an O vacancy with added S near the interface of amorphous Al2O3 on amorphous InGa3Zn2O8, 0.7 Å into the amorphous Al2O3 from interface 1 by DFT-HSE06 (remark: one site in one model; its depth differs with its charge) → integrated spin density in charge state +3 1 μ_B, nearest-neighbor distance of the S atom, to O, charge state +3 1.573 Å, IAO charge of the S atom, charge state +3 0.43 e, maximum on-site spin moment from Hirshfeld partitioning, on S, charge state +3 0.60 μ_B
addition MoO2Cl2(g) + SiH4(g) → MoO(SiH3)(OH)Cl2(g) by transition-state theory with Eckart tunneling on r2SCAN-D4//ωB97X-D3(BJ) (remark: not checked against measurements; may be far slower at low pressure) → log10 of the bimolecular rate constant in cm³/(molecule·s) at 100 °C (high-pressure limit) -36.2, log10 of the bimolecular rate constant in cm³/(molecule·s) at 200 °C (high-pressure limit) -31.5, log10 of the bimolecular rate constant in cm³/(molecule·s) at 300 °C (high-pressure limit) -28.3, log10 of the bimolecular rate constant in cm³/(molecule·s) at 400 °C (high-pressure limit) -26.0
SiH4 adsorbed on Si-terminated TiSi(210) (axes b < c < a) by optB88-vdW//rev-vdW-DF2 (remark: the same calculation in rev-vdW-DF2 missed its lab check) → adsorption energy (negative values indicate binding) -1.04 eV
pair of neutral Ti and Cs atoms in vacuum, lowest-energy state found, classical scattering from the repulsive branch, Ti incident on Cs at rest, as a function of laboratory energy by scalar-relativistic r2SCAN (remark: not checked against measurements) → S_n at 136 eV 259 eV Å², S_n at 408 eV 468 eV Å², S_n at 1360 eV 792 eV Å², S_n at 4080 eV 1210 eV Å²
CH2CHCH2* dissociation to CH2CHCH* + H* on Si-terminated RhSi(011), a MnP-type structure indexed with b < a < c by harmonic transition-state theory on optB88-vdW//rev-vdW-DF2 (remark: the same calculation in rev-vdW-DF2 missed its lab check on barriers) → base-10 logarithm of the forward reaction rate constant in s⁻¹ at 200 °C 3.4, base-10 logarithm of the forward reaction rate constant in s⁻¹ at 300 °C 5.0, base-10 logarithm of the forward reaction rate constant in s⁻¹ at 400 °C 6.2, log10(k_rev/s⁻¹) at 300 °C, per site at unit coverages 5.8
HfO4Zr (space group P-1), oxygen-site boron, ordered alloy, Wyckoff position 2i with 1 Hf, 2 Zr and 1 O neighbors at an average distance of 2.20 Å by G₀W₀@r2SCAN + r2SCAN relaxation energies (remark: a charge may not be stable; the host's gap may be too narrow; not converged with the cell's size; not checked against measurements) → (0/1-) defect level above the top of the valence band 4.53 eV
wurtzite GaN with Y on 33.3% of the cation sites, (0001) film at 0% biaxial strain, one quasi-random Ga32Y16N48 cell, single domain by DFT-PBEsol (remark: not checked against measurements) → piezoelectric tensor element e33 1.91 C/m2, piezoelectric tensor element e31 -0.68 C/m2, piezoelectric tensor element e15 -0.36 C/m2, effective thin-film piezoelectric coefficient e31,f -1.76 C/m2
AsHgPd5 (space group P4/mmm), geometry optimized at the r²SCAN level by r2SCAN+SOC + Boltzmann transport with a constant mean free path (remark: the same calculation in r2SCAN missed its lab check; a component's sign depends on the scattering that is assumed) → ordinary Hall effect (OHE) coefficient in a weak a-axis magnetic field at 295 K (negative for electrons) 1.83 ×10⁻¹⁰ m³/C, initial slope dρ_H/dB of the ordinary Hall resistivity at 295 K for B ∥ c (negative if electron-like) 0.996 ×10⁻¹⁰ m³/C, orientationally averaged weak-field ordinary Hall coefficient at 295 K 1.55 ×10⁻¹⁰ m³/C
entrance-channel complex of the gas-phase NbF5 + SiH2Cl2 → NbHF4 + SiHCl2F exchange reaction, singlet spin state by PBE0-D3(BJ)//ωB97X-D3(BJ) (remark: not checked against measurements) → relative enthalpy at 298 K (vs. separated reactants) -19.5 kJ/mol
amorphous ternary oxide containing indium and zinc in a mole ratio of 2 to 1, O atom (bonded to 3 In and 1 Zn; 2.75 Å from the defect) at an O vacancy holding one H (charge -1; as H on metal; the missing O was bonded to 3 In and 1 Zn; nearest metals Zn at 1.8 Å, In at 1.8 Å, In at 2.2 Å, Zn at 2.9 Å and In at 3.2 Å) by HSE06 on r2SCAN geometries (remark: such values missed their lab check; a learned potential made the glass; it may ionize in a larger cell; metals trap two of the electrons, and in HSE06 such forms are almost never as stable as charge +1) → ¹⁷O quadrupolar coupling constant C_Q -1.92 MHz
non-crystalline In–Ga–Zn oxide with [In]:[Ga]:[Zn] = 1:1:4, O atom (bonded to 2 In, 1 Ga and 1 Zn; 2.98 Å from the defect) at an O vacancy holding one H (charge +1; as H on metal; the missing O was bonded to 1 In and 3 Zn; nearest metals Zn at 1.9 Å, Zn at 1.9 Å, Zn at 1.9 Å, In at 2.4 Å and Zn at 3.4 Å) by DFT-r2SCAN (remark: not checked against measurements; a learned potential made the glass; without the cell's charged background, about 0.2 eV higher per unit of positive charge; with the core hole its sign may differ) → O 1s XPS binding energy shift (initial-state approximation) referenced to the mean of all O sites in the defect-free film 0.37 eV, initial-state O 1s core-level shift (CLS) from the same atom's binding energy in the pristine structure 0.15 eV
undoped tetragonal ZrO2 (P42/nmc) with charge-uncompensated vacancies on 6.25% of O sites, Zr32O60 cell at its equilibrium lattice parameters by DFT-r2SCAN (remark: the same calculation in r2SCAN+rVV10 missed its lab check) → ΔE vs. Pca2_1 8.3 meV per formula unit
atomic Si adsorbate on the IrAl (110) facet terminated by both Al and Ir, 2.0 Si/nm², most stable site by rev-vdW-DF2 (remark: this method missed its lab check on pure metals) → adsorption energy (Si taken from solid Si, negative if exothermic) -0.43 eV
amorphous SiOC (9 at.% C, no H, modeled as Si42C10O64), reaction Si-C + NH3 → Si-NH2 + H-C of one molecule with one Si-C bond, scissile bond 2.05 Å, one site picked for a low-lying TS, Si reaction center bound to 2 O and 2 C, departing C bound to 4 Si at 100°, 101° and 113° from the scissile bond by rev-vdW-DF2 on r2SCAN+rVV10 geometries (remark: not checked against measurements; the glass is a bond-switching model) → E(pre-reaction complex) − E(empty glass) − E(free molecule) -0.70 eV
gaseous ZrH(NHMe)3, name: hydridotris(methylamido)zirconium by binary-encounter-Bethe (BEB) theory on Hartree-Fock orbitals with an ωB97M-V threshold (remark: not checked against measurements; Hartree-Fock's electronic state may differ from DFT's) → peak value of the total electron ionisation cross-section Q_ion 20.3 Å², electron energy E_max at peak ionization cross section 76 eV
amorphous InGaZnO4, In atom (neighbours O at 2.01, 2.11, 2.20, 2.22 and 2.30 Å; nearest metal Ga at 3.13 Å; 4.67 Å from the defect) at an O vacancy (charge +1; the missing O was bonded to 1 In, 1 Ga and 1 Zn; nearest metals Ga at 1.9 Å, Zn at 2.3 Å, In at 2.5 Å, Zn at 3.2 Å and In at 3.4 Å) by DFT-r2SCAN (remark: not checked against measurements; a learned potential made the glass; it may ionize in a larger cell; this method's Ga and In couplings were 30 to 70% too small in two measured radicals; the isotropic part lacks core polarization; this form is never the stable one in HSE06) → isotropic hyperfine constant A_iso of ¹¹⁵In 177 MHz, ¹¹⁵In hyperfine interaction along the principal axis of weakest coupling 173 MHz, ¹¹⁵In A-tensor principal value (middle by absolute value) 173 MHz, ¹¹⁵In hyperfine interaction along the principal axis of strongest coupling 184 MHz